DFT results

According to r2SCAN, Ba<sub>2</sub>Mg(BO<sub>3</sub>)<sub>2</sub> [#166] has an ε(0) of 11.3.